Computed values

When CuGa3As2Se2 [P-4m2] is calculated with DFT (r2SCAN), the average volume per atom is 22.3 A^3/atom.

We ran r2SCANh on Cd3Hg2Zn3S8 [P3m1] and found that its computed lowest direct band-gap energy E_dir is 1.573 eV.

We ran DFT (PBEsol) on RbZnSeH [R-3m] and found that its computed band gap Eg is 1.77 eV.

We ran AM05 on Cr2NbVO8 [P2/m] and found that its D(E) averaged from about 0.4 eV below to about 0.4 eV above EF is 0.328 states/eV per atom, its degree of spin polarisation around EF is 89.75 % and its max. atomic spin moment ms is 2.333 μ_B.

We ran DFT (PBEsol) on Au3BiTe4 [I4/mmm] (on the lattice of In3BiTe4) and found that its computed band gap Eg is 0.00 eV.

We ran WC on dititanium oxide [P4_2/mnm] and found that its D(E) averaged from about 0.2 eV below to about 0.2 eV above EF is 0.648 states/eV per atom.

We ran DFT (r2SCAN) on HfTa5Si4 [P4/m] and found that its ΔHf is -0.64 eV per atom.

When LaY5IrSe2 [Amm2] is calculated with DFT (PBEsol), the D(E) averaged from about 0.2 eV below to about 0.2 eV above EF is 0.875 states/eV per atom.